First-principles data

1. In2AlGa3P4As2 [C2]: PET-OMAD-S (machine-learned potential) formation enthalpy -0.32 eV per atom
2. Cu₃Ni [C2/m, no. 12], neutral vacant Cu site (Va_Cu) (site 3 of 3), periodic cell with 32 atoms: HISS density of states within about 0.4 eV of the Fermi energy 0.219 states/eV per atom
3. Co₃Ir₆ScZr₂ [C2/m, no. 12]: r²SCAN bulk modulus B 220 GPa
4. MgHf2In3 [Cmmm], Li substituting for Mg, 1 in 6: r2SCAN+SOC density of states within about 0.4 eV of the Fermi energy 0.346 states/eV per atom
5. Pd₂P [Fm3̄m, no. 225], (111) facet, slab thickness = 19.6 Å: HSE density of states within about 0.2 eV of the Fermi energy 0.490 states/eV per atom
6. AlNiPdRh [F4̄3m, no. 216], (110) facet, slab thickness = 8.4 Å: DFT-LDA calculated band gap 0.00 eV
7. Pd₂Mg₄Ca [P4₂/mnm, no. 136], (001) facet, slab thickness = 8.8 Å: SCAN+rVV10 (remark: doubtful: it includes the strain energy of another functional's geometry) surface energy 1.10 J m-2
8. PtMoVTi [F4̄3m, no. 216]: WC density of states within about 0.2 eV of the Fermi energy 1.160 states/eV per atom, Fermi velocity averaged over the Fermi surface 2.415 10⁵ m/s
9. lithium aluminum selenide (LiAlSe₂) [I4̄2d, no. 122]: revTPSS effective mass of electrons 0.40 mₑ
10. NiPt [P2/m], neutral Pt-on-Ni antisite (next to 6 Ni and 6 Pt), 36-atom cell: r²SCAN density of states within about 0.4 eV of the Fermi energy 0.918 states/eV per atom, spin polarisation in the vicinity of the Fermi level -49.11 %, total magnetization of the cell 20.84 Bohr magnetons, maximum local spin moment 0.987 Bohr magnetons
11. AlAuTi, (112̄0) slab, about 11 Å thick, with gallium in place of the outermost aluminum: GGA-PBEsol E_vac − EF 4.66 eV
12. SrHfPd2 [P4/mmm], (110) surface, 9.6 Å film: TM (remark: doubtful: it includes the strain energy of another functional's geometry) surface energy 1.09 J m-2